Relaxed structures from a DFT study of interstitial Ni in GaAl7N8 (Cm)

They can include metastable forms and reference structures, such as a clean host or a free molecule. Learned potentials proposed many of the starting structures, and made any amorphous part.

A periodic cell (Al28Ga4N32Ni, charge -4), relaxed in r2SCAN with forces of up to 0.37 eV/Å left:
65
Lattice="-5.0094 -6.2314 -5.3961 5.0094 -6.2314 5.3961 -5.0098 -6.2314 5.3975" pbc="T T T"
Al -4.948 -7.835 -2.758
N -4.444 -6.234 -1.944
Al -2.499 -9.357 -1.791
Al -7.497 -9.331 -1.8
Al -2.512 -6.264 -1.837
Al -2.481 -3.132 -1.78
N -4.377 -9.313 -1.74
N -6.926 -12.468 0.011
N -1.968 -12.466 0.048
Ga -0.015 -12.461 0.016
N -1.946 -9.363 0.029
N -6.939 -9.346 -0.017
Al -4.702 -6.235 0.008
N -2.699 -6.248 0.022
N -1.948 -3.105 0.034
Al -5.016 -12.467 0.117
Ga -5.02 -9.355 0.051
N 0.589 -10.833 0.842
N 0.576 -1.623 0.832
Al -7.555 -10.877 0.863
N -4.424 -10.909 0.949
Al -2.557 -7.818 0.922
Al -2.533 -4.669 0.911
Al -2.532 -10.912 0.953
N -4.465 -7.844 1.03
N 0.815 -8.049 1.158
Ni 0.783 -6.195 1.189
N 0.884 -4.324 1.225
N -6.99 -14.083 2.608
N -6.96 -10.886 2.633
Al 0.063 -10.867 2.642
N -1.799 -14.087 2.689
N -1.795 -10.84 2.681
N -1.878 -7.792 2.714
N -1.877 -4.673 2.717
Al -5.03 -13.977 2.826
Al -5.001 -10.934 2.8
Al -4.979 -7.802 2.782
Al 0.022 -7.813 2.788
Al 0.021 -4.638 2.804
N -4.015 -12.455 3.118
N -4.356 -15.587 3.599
Al -2.285 -12.461 3.573
Al -2.48 -9.366 3.591
N 0.65 -9.374 3.627
N -4.352 -9.34 3.601
N -4.344 -6.233 3.584
Al -2.462 -6.233 3.601
Al 2.505 -6.238 3.635
N 0.603 -6.234 3.737
Ga -5.38 -12.457 4.753
Al -5.037 -15.387 5.359
N -1.7 -12.463 5.388
Al -5.034 -9.573 5.37
N -1.906 -9.35 5.358
Ga 0.01 -9.333 5.435
Al -2.561 -7.84 6.245
Al -2.37 -14.001 6.345
Al -2.339 -10.91 6.351
N 0.555 -10.853 6.413
N 0.584 -7.784 6.356
Al 2.476 -7.788 6.357
N -1.834 -14.021 8.197
N -1.817 -10.927 8.206
Al 0.043 -10.895 8.169

A periodic cell (Al28Ga4N32Ni, charge -4, atomic moments summing to 0.9 μB), relaxed in r2SCAN with forces of up to 0.37 eV/Å left:
65
Lattice="-5.0094 -6.2314 -5.3961 5.0094 -6.2314 5.3961 -5.0098 -6.2314 5.3975" pbc="T T T"
Al -4.944 -7.824 -2.746
N -4.421 -6.233 -1.952
N -4.365 -9.319 -1.758
Al -2.483 -9.339 -1.787
Al -2.491 -6.231 -1.834
Al -2.482 -3.126 -1.787
N -6.925 -12.464 0.025
Ga -5.019 -9.355 0.042
N -6.935 -9.326 -0.016
N -1.919 -9.341 0.03
Al 0 -9.253 0.003
Al -4.694 -6.234 0.009
N -2.716 -6.236 0.035
Al -0.002 -3.219 0.003
N -1.921 -3.125 0.03
Al -5.017 -12.464 0.104
N 0.595 -10.871 0.849
N 0.595 -1.596 0.849
Al -7.547 -10.862 0.863
N -4.413 -10.916 0.948
Al -2.522 -10.912 0.927
Al -2.552 -7.808 0.944
Al -2.549 -4.662 0.941
N -4.45 -7.859 1.032
N 0.819 -8.114 1.155
Ni 0.785 -6.23 1.202
N 0.826 -4.346 1.162
N -6.954 -14.063 2.625
N -6.957 -10.863 2.622
N -1.798 -14.084 2.662
Al 0.065 -10.874 2.65
N -1.798 -10.845 2.662
N -1.896 -7.806 2.737
N -1.896 -4.66 2.737
Al -5.007 -13.973 2.777
Al -5.009 -10.957 2.78
Al -4.973 -7.816 2.78
Al 0.007 -7.818 2.777
Al 0.007 -4.647 2.779
N -4.025 -12.466 3.186
Al 2.46 -6.232 3.523
N -4.368 -15.556 3.622
Al -2.487 -15.542 3.606
Al -2.273 -12.465 3.563
N -4.367 -9.371 3.623
Al -2.487 -9.387 3.607
N 0.645 -9.377 3.635
N -4.343 -6.233 3.581
Al -2.46 -6.233 3.614
N 0.558 -6.233 3.736
Ga -5.447 -12.448 4.825
N -1.644 -12.465 5.342
N -1.923 -9.37 5.381
Ga -0.008 -9.343 5.436
N 3.026 -6.232 5.388
Ga 4.975 -6.234 5.392
Al -2.537 -7.835 6.261
N 0.596 -7.782 6.342
Al 2.488 -7.785 6.322
Al -2.382 -13.949 6.364
Al -2.378 -10.979 6.365
N 0.561 -10.84 6.426
N -1.811 -14.045 8.206
N -1.809 -10.882 8.207
Al 0.038 -10.882 8.175

A periodic cell (Al28Ga4N32Ni, charge -3, atomic moments summing to 0.5 μB), relaxed in r2SCAN with forces of up to 0.30 eV/Å left:
65
Lattice="-5.0094 -6.2314 -5.3961 5.0094 -6.2314 5.3961 -5.0098 -6.2314 5.3975" pbc="T T T"
Al -4.955 -7.816 -2.735
N -4.433 -6.233 -1.922
N -4.362 -9.31 -1.762
Al -2.481 -9.338 -1.782
Al -2.499 -6.234 -1.801
Al -2.48 -3.129 -1.782
N -6.909 -12.464 0.014
N -1.958 -12.465 0.034
Ga -0.008 -12.464 0.011
N -6.938 -9.35 -0.018
Ga -5.018 -9.353 0.032
N -1.916 -9.343 0.03
Al 0.001 -9.255 0
Al -4.706 -6.233 0.022
Al 0.001 -3.213 0
N -1.916 -3.124 0.03
Al -5.001 -12.464 0.078
N -2.693 -6.235 0.055
Al -7.536 -10.883 0.875
N -4.401 -10.914 0.922
Al -2.511 -10.904 0.937
N 0.605 -10.866 0.865
Al -2.565 -7.814 0.942
Al -2.563 -4.654 0.941
N 0.604 -1.599 0.865
N -4.466 -7.855 1.028
N 0.797 -8.083 1.143
Ni 0.756 -6.229 1.222
N 0.804 -4.373 1.151
N -6.939 -14.05 2.643
N -6.937 -10.88 2.644
N -1.811 -14.082 2.683
Al -4.997 -14.001 2.737
Al -4.995 -10.928 2.737
Al 0.055 -10.881 2.661
N -1.811 -10.847 2.683
N -1.89 -7.8 2.729
N -1.89 -4.665 2.729
Al -4.992 -7.804 2.775
Al 0.007 -7.839 2.787
Al 0.007 -4.624 2.789
N -4.05 -12.465 3.152
N -4.379 -15.571 3.612
Al -2.496 -15.559 3.603
Al -2.294 -12.464 3.575
N -4.379 -9.357 3.612
Al -2.496 -9.369 3.603
N 0.649 -9.385 3.631
N -4.352 -6.233 3.582
Al -2.466 -6.233 3.608
Al 2.5 -6.233 3.619
N 0.6 -6.233 3.697
Ga -5.314 -12.463 4.749
N -1.709 -12.464 5.386
N -1.927 -9.346 5.377
Ga -0.007 -9.343 5.426
Al -2.382 -14.005 6.338
Al -2.379 -10.921 6.339
Al -2.528 -7.815 6.271
N 0.608 -7.783 6.319
Al 2.498 -7.794 6.334
N 0.543 -10.842 6.422
N -1.847 -14.02 8.188
N -1.846 -10.91 8.189
Al 0.018 -10.893 8.17

A periodic cell (Al28Ga4N32Ni, charge +2, atomic moments summing to 1.9 μB), relaxed in r2SCAN:
65
Lattice="-5.0094 -6.2314 -5.3961 5.0094 -6.2314 5.3961 -5.0098 -6.2314 5.3975" pbc="T T T"
Al -4.967 -7.795 -2.652
Al -2.368 -3.285 -1.9
Al -7.515 -9.366 -1.755
N -4.372 -9.365 -1.824
Al -2.483 -9.318 -1.801
Al -2.509 -6.267 -1.805
N -4.407 -6.22 -1.787
Al -5.072 -12.406 0.032
N -6.971 -9.359 0.037
N -1.905 -9.355 -0.005
Ga -5.02 -9.345 0.008
Al -5.01 -6.241 0.012
N -1.959 -6.232 -0.01
N -1.943 -3.083 -0.013
Al -7.535 -10.932 0.882
N -4.393 -10.931 0.918
Al -2.513 -10.895 0.904
N 0.592 -10.881 0.921
N -4.417 -7.763 0.93
Al -2.523 -7.796 0.887
N 0.6 -7.822 0.898
Al -2.51 -4.685 0.905
N 0.588 -4.645 0.92
N 0.582 -1.59 0.936
N -6.867 -11.008 2.645
Al -0.068 -7.796 2.62
N -6.899 -14.02 2.68
Al -5.003 -14.024 2.707
Al -4.972 -10.94 2.69
N -1.902 -10.904 2.703
Al -0.005 -10.916 2.7
Al -5.008 -7.789 2.705
N -1.933 -7.797 2.686
N -1.901 -4.673 2.705
Al -0.006 -4.663 2.699
N -1.847 -14.029 2.821
Al 2.612 -6.062 3.496
N -4.4 -15.572 3.591
N -4.364 -12.479 3.553
Al -2.479 -12.45 3.643
N -4.457 -9.358 3.593
Al -2.543 -9.348 3.572
N 0.654 -9.328 3.561
N 0.619 -6.257 3.601
N -4.419 -6.227 3.557
Al -2.517 -6.237 3.58
Ni 1.659 -7.795 4.499
Al -5.012 -15.583 5.386
Ga -5.023 -12.465 5.378
N -1.907 -12.454 5.436
Ga -0.084 -9.424 5.427
Al -5.002 -9.343 5.4
N -1.994 -9.339 5.371
N 3.014 -6.269 5.377
Ga -5.008 -6.239 5.396
N -1.932 -6.244 5.377
Al -2.527 -14.019 6.297
Al -2.531 -10.891 6.278
N 0.62 -10.946 6.315
Al -2.527 -7.787 6.298
N 0.643 -7.763 6.289
Al 2.622 -7.791 6.504
N -1.856 -10.815 8.039
N -1.944 -14.017 8.14
Al 0.038 -10.882 8.087

A periodic cell (Al28Ga4N32Ni, charge -2), relaxed in r2SCAN with forces of up to 0.12 eV/Å left:
65
Lattice="-5.0094 -6.2314 -5.3961 5.0094 -6.2314 5.3961 -5.0098 -6.2314 5.3975" pbc="T T T"
Al -4.951 -7.779 -2.702
N -4.364 -9.338 -1.854
Al -2.47 -9.351 -1.812
Al -7.498 -9.341 -1.797
N -4.416 -6.215 -1.811
Al -2.516 -6.202 -1.798
Al -2.431 -3.114 -1.831
Al -5.003 -12.36 -0.007
N -6.951 -9.35 0.004
Ga -5.01 -9.312 -0.027
N -1.88 -9.343 -0.004
Al -5.007 -6.253 -0.023
N -1.941 -6.231 -0.015
N -1.812 -3.128 -0.001
Al -7.504 -10.906 0.91
Al -2.495 -10.918 0.872
N 0.639 -10.882 0.914
N -4.384 -10.841 0.886
N -4.384 -7.765 0.884
Al -2.505 -7.783 0.871
N 0.617 -7.789 0.89
Al -2.482 -4.667 0.89
N 0.568 -4.677 0.915
N 0.626 -1.571 0.913
N -4.119 -13.545 1.068
Al -5.028 -14.114 2.599
Al -0.019 -7.772 2.648
N -6.969 -13.979 2.742
N -1.818 -14.037 2.728
N -6.869 -10.921 2.684
Al -4.981 -10.929 2.668
N -1.901 -10.923 2.667
Al 0.005 -10.897 2.688
Al -4.979 -7.767 2.664
N -1.913 -7.79 2.668
N -1.88 -4.659 2.705
Al 0.003 -4.643 2.68
N 0.705 -9.35 3.322
N -4.393 -12.483 3.549
Al -2.52 -9.367 3.543
N -4.428 -9.343 3.53
N -4.354 -6.226 3.543
N 0.605 -6.174 3.549
Al -2.508 -12.486 3.564
Al 2.51 -6.259 3.597
Al -2.477 -6.225 3.579
N -4.356 -15.585 3.673
Ni 0.805 -8.243 4.8
Ga -5.023 -12.471 5.345
N -2.224 -9.433 5.345
Al -4.98 -15.575 5.418
N -1.91 -12.483 5.38
Al -4.907 -9.354 5.367
Ga -4.944 -6.215 5.364
N -1.898 -6.231 5.396
N 3.166 -6.186 5.351
Ga -0.35 -9.471 6.117
Al -2.505 -14.025 6.293
Al -2.578 -10.974 6.308
Al -2.476 -7.821 6.307
Al 2.656 -7.736 6.304
N 0.692 -11.136 6.363
N -1.851 -14.002 8.059
N -1.93 -10.942 8.105
Al 0.002 -10.864 8.094

A periodic cell (Al28Ga4N32Ni, charge -1, atomic moments summing to 0.7 μB), relaxed in r2SCAN with forces of up to 0.14 eV/Å left:
65
Lattice="-5.0094 -6.2314 -5.3961 5.0094 -6.2314 5.3961 -5.0098 -6.2314 5.3975" pbc="T T T"
Al -5.022 -7.774 -2.639
Al -2.477 -9.357 -1.797
N -4.37 -9.343 -1.837
N -4.407 -6.214 -1.789
Al -2.51 -6.222 -1.797
Al -2.336 -3.12 -1.811
N -6.937 -12.418 0.021
Ga -5.006 -9.357 0.001
N -1.9 -9.353 0
N -6.956 -9.34 0.011
Al 0.006 -9.339 0.011
Ga -0.031 -6.264 0.012
N -1.97 -6.23 -0.01
N -1.782 -3.112 0
N -4.384 -10.959 0.889
Al -7.515 -10.894 0.911
Al -2.496 -10.923 0.88
N 0.618 -10.859 0.906
Al -2.511 -7.789 0.878
N 0.617 -7.831 0.932
N -4.397 -7.74 0.883
Al -2.437 -4.638 0.89
N 0.529 -4.738 0.978
N 0.511 -1.504 0.987
N -1.918 -7.79 2.634
N -6.891 -14.018 2.737
Al -4.969 -14.011 2.703
N -6.881 -10.951 2.679
Al -5.019 -10.953 2.654
N -1.883 -10.938 2.673
Al 0.037 -10.889 2.694
Al -5.005 -7.764 2.655
N -1.906 -4.65 2.715
Al -0.01 -4.679 2.731
N -1.873 -14.028 2.763
Al 0.049 -7.81 2.756
Al -2.649 -9.456 3.505
N -4.518 -9.361 3.474
N 0.823 -9.392 3.457
N -4.393 -6.214 3.529
N -4.414 -15.575 3.61
Al -2.514 -15.571 3.612
N -4.375 -12.454 3.585
Al -2.485 -12.47 3.61
Al -2.522 -6.195 3.566
N 0.66 -6.196 3.58
Al 2.533 -6.22 3.582
Ni -1.483 -8.03 4.626
Ga 0.198 -9.252 5.341
Ga -5.001 -18.656 5.376
N -1.893 -12.458 5.41
Al 0.015 -12.419 5.398
Al -4.77 -9.362 5.401
N -2.636 -9.412 5.417
Al 0.049 -6.31 5.381
N 3.093 -6.215 5.368
Al -2.504 -14.015 6.306
Al -2.59 -10.965 6.336
N 0.654 -10.893 6.301
Al 2.662 -7.79 6.317
Al -2.636 -7.779 6.427
N 0.815 -7.7 6.42
N -1.869 -13.985 8.075
N -1.874 -10.894 8.085
Al 0.014 -10.875 8.067

A periodic cell (Al28Ga4N32Ni, charge +1, atomic moments summing to 1 μB), relaxed in r2SCAN with forces of up to 0.12 eV/Å left:
65
Lattice="-5.0094 -6.2314 -5.3961 5.0094 -6.2314 5.3961 -5.0098 -6.2314 5.3975" pbc="T T T"
Al -4.926 -7.745 -2.622
N -4.353 -9.348 -1.792
Al -2.468 -9.348 -1.775
N -4.405 -6.193 -1.772
Al -2.506 -6.224 -1.807
N -1.913 -3.116 -0.097
Al -5.042 -12.465 0.007
Ga -0.021 -12.462 0.005
N -1.969 -12.443 -0.01
N -6.982 -9.348 0.035
Ga -5.027 -9.348 0.022
N -1.908 -9.348 0.025
Al -0.019 -9.348 0.03
N -1.97 -6.253 -0.01
Ga -0.021 -6.234 0.005
N -4.407 -10.953 0.913
Al -7.527 -10.921 0.913
Al -2.518 -10.896 0.905
N 0.605 -10.879 0.925
Al -2.517 -7.8 0.906
N 0.605 -7.818 0.925
N -4.407 -7.743 0.913
Al -2.598 -4.743 0.851
N 0.583 -4.628 0.931
N 0.586 -1.604 0.931
Ni -1.256 -3.119 1.74
N -6.932 -14.018 2.705
Al -5.037 -14.018 2.713
N -1.909 -14.015 2.733
N -6.911 -10.915 2.692
Al -5.018 -10.919 2.679
N -1.904 -10.915 2.695
Al -0.01 -10.903 2.696
Al -5.018 -7.778 2.679
N -1.904 -7.781 2.695
Al -0.011 -7.794 2.696
N -1.909 -4.683 2.735
Al 0.083 -4.72 2.776
N -4.388 -9.348 3.517
N 0.603 -9.348 3.546
Al 2.498 -9.348 3.539
N -4.467 -15.58 3.615
N -4.402 -12.464 3.559
Al -2.512 -12.451 3.604
Al -2.494 -9.348 3.561
N 0.604 -6.273 3.624
N -4.401 -6.233 3.559
Al -2.512 -6.246 3.606
Al 2.504 -6.242 3.589
Al -2.599 -15.58 3.691
Al -4.918 -9.347 5.271
N -1.932 -12.456 5.399
Al -0.034 -12.463 5.403
N -1.996 -9.348 5.381
Ga -0.036 -9.348 5.378
N -1.931 -6.24 5.4
Al 2.412 -7.722 6.247
Al -2.518 -14.006 6.308
Al -2.512 -10.902 6.307
N 0.56 -10.936 6.324
Al -2.51 -7.794 6.307
N 0.56 -7.761 6.324
N -1.902 -14.012 8.087
N -1.924 -10.909 8.101
Al -0.028 -10.91 8.109

A periodic cell (Al28Ga4N32Ni, charge -3, atomic moments summing to 0.5 μB), relaxed in r2SCAN with forces of up to 0.26 eV/Å left:
65
Lattice="-5.0094 -6.2314 -5.3961 5.0094 -6.2314 5.3961 -5.0098 -6.2314 5.3975" pbc="T T T"
Al -5.024 -7.833 -2.741
Al -2.61 -6.254 -1.912
N -4.47 -6.247 -1.918
Al -2.51 -9.366 -1.8
Al -2.496 -3.138 -1.791
N -4.404 -9.301 -1.725
Ga -0.422 -5.703 -0.406
N -2.369 -6.31 -0.091
N -6.942 -12.482 0.029
N -1.914 -9.359 0.012
N -6.968 -9.342 0
Al -0.003 -9.345 0.01
Al -4.831 -6.256 -0.031
Al -0.034 -3.273 -0.023
N -1.984 -3.066 0.023
Al -5.04 -12.464 0.1
Ga -5.041 -9.345 0.072
Al -7.562 -10.895 0.873
Al -2.535 -10.914 0.9
N 0.575 -10.909 0.88
Al -2.524 -7.827 0.918
Al -2.485 -4.68 0.88
N 0.569 -1.61 0.869
N -4.427 -10.925 0.982
N 0.7 -8.048 1.05
N -4.414 -7.794 0.984
Ni 0.817 -6.19 1.275
N 0.9 -4.265 1.257
N -6.974 -10.914 2.643
Al -5.017 -14.057 2.697
N -6.931 -14.048 2.672
N -1.893 -14.047 2.676
N -1.899 -10.902 2.679
Al -0.016 -10.902 2.659
Al -4.971 -7.792 2.746
N -1.895 -7.805 2.711
Al -0.009 -7.814 2.747
N -1.915 -4.66 2.718
Al -5.037 -10.901 2.803
Al -0.011 -4.636 2.804
N -4.316 -12.54 3.404
Al 2.454 -6.242 3.486
N -4.396 -15.576 3.615
Al -2.511 -15.557 3.605
Al -2.46 -12.483 3.602
Al -2.49 -9.366 3.605
N 0.619 -9.389 3.584
N -4.344 -9.311 3.588
N -4.339 -6.236 3.577
Al -2.459 -6.244 3.607
N 0.543 -6.237 3.739
N -1.727 -12.476 5.332
N -1.893 -9.369 5.38
Ga 0.024 -9.366 5.406
Ga 4.962 -6.265 5.377
N 3.013 -6.225 5.365
Al -2.554 -7.855 6.275
N 0.587 -7.783 6.329
Al 2.471 -7.765 6.298
Al -2.456 -13.964 6.357
Al -2.362 -10.957 6.381
N 0.623 -10.925 6.356
Al 0.067 -10.913 8.139
N -1.821 -14.077 8.166
N -1.77 -10.887 8.2

A periodic cell (Al56Ga8N64Ni, charge -3, atomic moments summing to 0.4 μB), relaxed in r2SCAN:
129
Lattice="-10.0192 -6.2314 0.0014 10.0192 -6.2314 -0.0014 -0.0004 -6.2314 10.7936" pbc="T T T"
N -6.823 -6.232 0.008
Al -4.722 -6.232 0.019
N -2.696 -6.232 0.057
Al -2.462 -10.901 0.892
N 0.639 -10.876 0.896
Al 2.552 -10.907 0.881
Al -7.467 -7.787 0.883
Al -2.562 -7.814 0.922
Al 2.571 -7.787 0.92
Al 7.557 -7.794 0.891
N 5.671 -7.742 0.924
Al 2.571 -4.675 0.92
N 5.671 -4.721 0.924
Al -2.562 -4.649 0.922
N 0.639 -1.587 0.896
N -4.471 -7.874 0.993
N -4.471 -4.588 0.992
N 0.763 -8.085 1.123
N 0.764 -4.377 1.124
Ni 0.721 -6.231 1.201
Al -4.962 -10.909 2.704
N -1.872 -10.894 2.69
Al 0.04 -10.888 2.679
N 3.087 -10.905 2.718
Al 4.98 -10.886 2.723
N -6.933 -7.789 2.719
Al -5.04 -7.809 2.725
N -1.914 -7.801 2.718
N 3.187 -7.79 2.732
Al 5.057 -7.785 2.703
N 8.147 -7.801 2.689
N -1.915 -4.662 2.717
N 3.187 -4.672 2.732
Al 0.039 -1.575 2.679
Al -0.019 -7.83 2.762
Al -0.019 -4.633 2.762
Al -2.445 -12.463 3.579
N 0.586 -12.463 3.589
Al 2.481 -12.463 3.6
Al -7.507 -9.36 3.597
N -4.405 -9.352 3.617
N 0.624 -9.364 3.617
Al -2.511 -9.349 3.592
Al 2.513 -9.334 3.595
N 5.614 -9.342 3.615
Al 7.508 -9.345 3.59
N -4.401 -6.232 3.562
Al -2.498 -6.232 3.589
Al 2.511 -6.231 3.566
N 5.686 -6.231 3.556
N 0.624 -3.099 3.617
N 0.606 -6.231 3.667
Ga -0.007 -15.578 5.415
N -1.897 -12.463 5.379
Al 0.015 -12.462 5.405
N 3.051 -12.463 5.404
Ga 5.005 -12.462 5.402
N 3.109 -9.355 5.399
Al 5.009 -9.351 5.395
N 8.061 -9.355 5.38
N -6.91 -9.339 5.401
Al -5.01 -9.343 5.396
N -1.958 -9.339 5.381
Ga -0.006 -9.348 5.415
N -1.894 -6.232 5.398
Al 0.014 -6.231 5.429
N 3.061 -6.231 5.386
Ga 5.008 -6.231 5.376
Al -2.511 -14.021 6.271
N 0.606 -14.016 6.289
Al 2.493 -14.018 6.328
Al -7.499 -10.9 6.3
N -4.402 -10.867 6.287
Al -2.512 -10.904 6.271
N 0.606 -10.909 6.289
Al 2.493 -10.907 6.328
N 5.657 -10.873 6.303
Al 7.543 -10.905 6.298
N -4.363 -7.82 6.304
Al -2.477 -7.789 6.3
N 0.626 -7.753 6.327
Al 2.52 -7.794 6.298
N 5.618 -7.827 6.286
N 0.626 -4.709 6.327
N -1.924 -14.043 8.023
N -1.924 -10.884 8.023
N 3.217 -14.065 8.072
Al 0.006 -14.006 8.106
Al -9.973 -10.908 8.108
N -6.89 -10.896 8.082
Al -4.993 -10.903 8.075
Al 0.006 -10.92 8.105
N 3.217 -10.86 8.073
Al 5.077 -10.887 8.086
N 8.157 -10.909 8.091
Al -4.942 -7.807 8.087
N -1.862 -7.786 8.092
Al 0.046 -7.787 8.107
N 3.129 -7.799 8.08
Al 5.026 -7.791 8.074
N 0.936 -12.463 8.506
N -4.452 -12.463 8.892
Al 2.667 -12.462 8.937
N -4.343 -9.355 8.949
N 5.677 -9.339 8.948
Al -2.455 -15.558 8.983
N 0.636 -15.591 8.966
Al 2.53 -15.57 8.977
Al -7.421 -12.463 9.014
Al -2.499 -12.464 8.997
N 5.664 -12.463 8.972
Al 7.558 -12.463 8.981
Al -2.456 -9.368 8.983
Al 2.531 -9.355 8.978
N 0.636 -9.336 8.967
N 0.675 -6.232 8.951
Ga -0.296 -12.463 10.121
N -1.898 -15.58 10.791
N 3.091 -15.567 10.764
Al 0.02 -15.51 10.77
Ga 5.016 -15.548 10.779
Ga -9.972 -12.463 10.791
N 3.216 -12.463 10.754
Al 5.086 -12.463 10.784
N 8.098 -12.463 10.78
Al 0.02 -9.416 10.77
N 3.091 -9.358 10.763
Ga 5.016 -9.377 10.779
N -1.898 -9.347 10.791

A periodic cell (Al56Ga8N64Ni, charge -3, atomic moments summing to 0.5 μB), relaxed in r2SCAN:
129
Lattice="-10.0192 -6.2314 0.0014 10.0192 -6.2314 -0.0014 -0.0004 -6.2314 10.7936" pbc="T T T"
Al 0.044 -9.344 0.023
Ga 5.03 -9.329 0.003
N -6.868 -6.247 0.007
N -1.961 -3.056 0.009
Ga 0.032 -0.025 0.011
Al -2.452 -10.891 0.905
N 0.64 -10.904 0.922
Al 2.541 -10.908 0.897
Al -7.51 -7.83 0.891
Al -2.499 -7.804 0.909
Al 7.542 -7.769 0.915
N 5.66 -7.743 0.941
N -4.411 -4.681 0.943
Al -2.498 -4.668 0.874
N 5.688 -4.706 0.932
N 0.615 -1.6 0.9
N -4.406 -7.799 0.96
Al 2.567 -7.748 0.963
Al 2.639 -4.702 0.98
N 0.731 -8.063 1.078
N 0.893 -4.273 1.236
Ni 0.832 -6.202 1.26
Al -4.918 -10.906 2.729
N -1.862 -10.892 2.706
Al 0.045 -10.893 2.705
N 3.116 -10.922 2.713
Al 5.016 -10.904 2.706
N -6.914 -7.795 2.709
Al -5.014 -7.8 2.711
N -1.903 -7.793 2.712
Al 5.068 -7.793 2.722
N 8.152 -7.795 2.708
N -1.911 -4.663 2.702
Al 0.04 -1.586 2.688
Al -0.002 -7.805 2.751
N 3.22 -7.841 2.762
N 3.267 -4.65 2.784
Al -0.004 -4.646 2.781
Al 2.473 -6.235 3.469
Al -2.43 -12.465 3.599
N 0.596 -12.466 3.608
Al 2.495 -12.474 3.595
Al -7.505 -9.37 3.586
N 0.635 -9.363 3.627
Al 2.532 -9.353 3.605
N 5.635 -9.362 3.614
N -4.37 -9.331 3.616
Al -2.486 -9.335 3.6
Al 7.525 -9.349 3.594
N -4.384 -6.235 3.568
Al -2.477 -6.228 3.597
N 5.711 -6.24 3.571
N 0.567 -6.232 3.722
N 0.619 -3.09 3.659
Ga -0.005 -15.574 5.439
N -1.886 -12.461 5.4
Al 0.023 -12.456 5.423
N 3.05 -12.463 5.402
Ga 5.006 -12.46 5.402
Ga 0.006 -9.355 5.438
N 3.113 -9.362 5.414
Al 5.014 -9.352 5.395
N 8.059 -9.351 5.403
N -6.91 -9.338 5.403
Al -5.013 -9.341 5.388
N -1.951 -9.335 5.397
N -1.917 -6.227 5.42
N 3.043 -6.235 5.36
Ga 4.983 -6.233 5.369
Al -0.005 -6.228 5.46
Al -2.5 -14.016 6.289
N 0.62 -13.998 6.319
Al 2.508 -14.028 6.315
Al -7.51 -10.909 6.284
N -4.412 -10.87 6.289
Al -2.519 -10.899 6.27
Al 2.495 -10.905 6.33
N 5.633 -10.87 6.324
Al 7.521 -10.905 6.315
N -4.387 -7.822 6.318
Al -2.495 -7.786 6.314
N 0.617 -7.752 6.34
Al 2.506 -7.786 6.286
N 5.628 -7.822 6.299
N 0.606 -10.93 6.353
N 0.616 -4.701 6.355
N -1.961 -10.896 8.038
Al 0.032 -17.13 8.125
N -1.9 -14.015 8.073
Al 0.015 -14.028 8.091
N 3.153 -14.036 8.086
N -6.918 -10.889 8.085
Al -5.028 -10.884 8.068
N 3.152 -10.903 8.094
Al 5.034 -10.905 8.106
N 8.148 -10.899 8.1
Al -4.986 -7.786 8.101
N -1.87 -7.785 8.098
Al 0.04 -7.776 8.115
N 3.122 -7.793 8.074
Al 4.997 -7.802 8.069
Al -0.02 -10.892 8.185
N 0.712 -12.518 8.786
N -4.498 -12.459 8.919
Al -2.615 -12.459 8.904
N -4.377 -9.346 8.946
N 5.667 -9.339 8.944
Al -2.462 -15.565 8.997
N 0.607 -15.578 9.002
Al 2.515 -15.563 9.002
Al -7.458 -12.464 9.002
Al 2.545 -12.474 9
N 5.668 -12.461 8.973
Al 7.553 -12.462 8.988
Al -2.481 -9.351 8.999
Al 2.53 -9.35 8.99
N 0.666 -9.286 8.956
N 0.653 -6.217 8.963
Ga -0.398 -11.934 10.384
N -2.343 -12.517 10.709
N 3.249 -12.465 10.732
Ga -4.977 -15.587 10.793
N -1.874 -15.579 10.792
N 3.096 -15.572 10.788
Al -4.903 -12.476 10.791
Al 5.094 -12.46 10.783
N 8.088 -12.447 10.79
Al -0.011 -9.494 10.757
N 3.133 -9.359 10.766

A periodic cell (Al28Ga4N32Ni, charge -4), relaxed in HSE06:
65
Lattice="-5.0094 -6.2314 -5.3961 5.0094 -6.2314 5.3961 -5.0098 -6.2314 5.3975" pbc="T T T"
Al -4.944 -7.833 -2.761
N -4.447 -6.236 -1.941
Al -2.497 -9.351 -1.79
Al -7.494 -9.332 -1.802
Al -2.511 -6.26 -1.834
Al -2.481 -3.134 -1.78
N -4.376 -9.312 -1.739
N -6.929 -12.468 0.01
N -1.967 -12.464 0.047
Ga -0.016 -12.464 0.014
Ga -5.021 -9.355 0.05
N -1.946 -9.363 0.031
N -6.939 -9.349 -0.022
Al -4.7 -6.234 0.01
N -2.7 -6.242 0.03
N -1.949 -3.101 0.037
Al -5.017 -12.467 0.112
N 0.583 -10.838 0.837
N 0.571 -1.625 0.826
Al -7.562 -10.877 0.86
N -4.424 -10.909 0.943
Al -2.554 -7.814 0.922
Al -2.536 -4.664 0.914
Al -2.531 -10.913 0.956
N -4.462 -7.846 1.03
N 0.82 -8.05 1.16
Ni 0.792 -6.207 1.205
N 0.874 -4.347 1.215
N -6.994 -14.082 2.602
N -6.967 -10.882 2.624
Al 0.067 -10.87 2.641
N -1.798 -14.086 2.689
N -1.794 -10.841 2.682
N -1.875 -7.791 2.713
N -1.877 -4.673 2.717
Al -5.03 -13.981 2.819
Al -5.004 -10.929 2.795
Al -4.978 -7.801 2.782
Al 0.025 -7.823 2.791
Al 0.023 -4.632 2.804
N -4.017 -12.456 3.119
N -4.355 -15.585 3.603
Al -2.284 -12.461 3.576
Al -2.478 -9.363 3.589
N 0.649 -9.379 3.634
N -4.348 -9.338 3.6
N -4.344 -6.232 3.585
Al -2.459 -6.233 3.599
Al 2.503 -6.238 3.639
N 0.601 -6.234 3.73
Ga -5.351 -12.442 4.761
Al -5.037 -15.386 5.364
N -1.705 -12.464 5.394
Al -5.037 -9.58 5.366
N -1.909 -9.35 5.357
Ga 0.006 -9.333 5.436
Al -2.566 -7.839 6.243
Al -2.363 -14.01 6.345
N 0.584 -7.783 6.35
Al -2.339 -10.906 6.35
N 0.554 -10.85 6.417
Al 2.476 -7.783 6.359
N -1.836 -14.019 8.2
N -1.822 -10.927 8.207
Al 0.04 -10.893 8.172
